## a Si dangling bond (backed by three N) with added NH2 near the interface of Si3N4 on the polar faces of Al0.25Ga0.75N, 1.0 Å into the amorphous Si3N4 from interface 2, the N face, (000-1), of Al0.25Ga0.75N against Si3N4
DFT-r2SCAN results
remark: one site in one model; this method missed its lab check
relaxed N-H bond length, charge 0: 1.008 Å
harmonic N–H stretching wavenumber in charge state 0: 3571 cm^-1
anharmonic N–H stretching frequency, charge state 0: 3414 cm^-1
harmonic ω(N-D) at charge state 0: 2609 cm^-1
anharmonic ν(N-D), q = 0: 2525 cm^-1

## Si on Ga's site with added H near the interface of Si3N4 on the polar faces of GaN, 5.9 Å into the GaN from interface 1, the Ga face, (0001), of GaN against Si3N4
DFT-r2SCAN results
remark: one site in one model; the passivant doesn't stay bonded at the defect; this method missed its lab check
relaxed N-H bond length, charge +2: 1.014 Å
harmonic N–H stretching wavenumber in charge state +2: 3483 cm^-1
anharmonic N–H stretching frequency, charge state +2: 3329 cm^-1
harmonic ω(N-D) at charge state +2: 2545 cm^-1
anharmonic ν(N-D), q = +2: 2462 cm^-1